At the PBE level, marcasite-type FeP2 (Pnnm) shows a net spin moment of 0.00 μB/atom.